Simulation summary

## Pd in Fm-3m, Li_{Pd}, 1 in 27
r2SCAN-L results
remark: doubtful: it includes the strain energy of another functional's geometry
substitutional energy: -1.14 eV

## Co5Al4Ge in P4/mmm, Au substituting for Co (site 2 of 3), 1 in 20
PBEsol results
substitutional energy: 1.19 eV

## CdSiP2 in I-42d, Ni_{Si}, 1 in 8
PET-OMat-S (machine-learned potential) results
substitutional energy: 1.62 eV

## SnGe3SeTe3 in Pm, In_{Sn}, 1 in 4
HSE06 results
remark: doubtful: it includes the strain energy of another functional's geometry
substitutional energy: 0.03 eV

## Ga3AlP4 in I212121, In substituting for Al, 1 in 4
PBEsol results
substitutional energy: 0.88 eV

## MgYIn in P31m, Mn substituting for Mg, 1 in 9
HSE06 results
substitutional energy: 0.30 eV

## Nb3Rh in Pm-3n, As substituting for Rh, 1 in 8
PBEsol results
substitutional energy: -0.49 eV

## YSi3 in I4/mmm, As substituting for Si (site 2 of 2), 1 in 24
PBEsol results
substitutional energy: 0.07 eV

## Ag3SF2 in C2/m, P_{S}, 1 in 5
PBEsol results
substitutional energy: 0.19 eV

## Sb2STe2 in Cm, Se_{S} (3-fold site), 1 in 6
LDA results
remark: doubtful: it includes the strain energy of another functional's geometry
substitutional energy: 0.04 eV

## ordered HfSe1.5Te0.5 in Pm, Bi_{Se} (site 2 of 3), 1 in 12
HSE06+D3(BJ) results
remark: doubtful: it includes the strain energy of another functional's geometry
substitutional energy: 3.01 eV

## Ba2Pt5Au5 in Pmmm, Sr_{Ba} (next to 6 Au and 12 Pt), 1 in 4
r2SCAN+SOC results
remark: doubtful: it includes the strain energy of another functional's geometry
substitutional energy: -0.07 eV

## Sc4BiAs2 in P21/m, Sb_{Bi}, 1 in 4
r2SCAN results
substitutional energy: -0.54 eV

## rhombohedral BaTiO3, Pb_{Ti}, 1 in 7
LDA results
remark: doubtful: it includes the strain energy of another functional's geometry
substitutional energy: 7.37 eV

## Mg2AuSn in P4/mmm, Ni_{Au}, 1 in 8
LDA results
remark: doubtful: it includes the strain energy of another functional's geometry
substitutional energy: 1.12 eV

## Co2In3 in P-3m1, Zn_{Co}, 1 in 12
MACE-MPA-0 (machine-learned potential) results
substitutional energy: -0.16 eV

## Ta2GaC MAX phase, W_{Ta}, 1 in 16
PBEsol results
substitutional energy: 1.13 eV

## Ba4GeP in Fddd, Si_{Ge}, 1 in 4
HSE06 results
remark: doubtful: it includes the strain energy of another functional's geometry
substitutional energy: 0.52 eV

## Zr2CrIr2CuAl2 in P-4m2, In_{Ir} (site 2 of 2), 1 in 8
r2SCAN results
substitutional energy: 3.31 eV

## Mg3Ag2Al7 in R-3m, Si substituting for Al (7-fold site), 1 in 28
optB88-vdW results
remark: doubtful: it includes the strain energy of another functional's geometry
substitutional energy: 0.40 eV

## RhIn5 in I4/mcm, Pb_{In} (10-fold site), 1 in 20
r2SCAN+rVV10 results
substitutional energy: 0.58 eV

## WN in P63mc, In_{W} (site 2 of 2), 1 in 16
PET-OMAD-S (machine-learned potential) results
substitutional energy: 3.26 eV

## La2Co5B4 in Fmmm, Zn_{Co} (site 2 of 3), 1 in 15
PET-OMat-S (machine-learned potential) results
substitutional energy: 1.61 eV

## GdVO4 in I41/amd, Eu_{Gd}, 1 in 6
BEEF-vdW results
remark: doubtful: it includes the strain energy of another functional's geometry
substitutional energy: 2.03 eV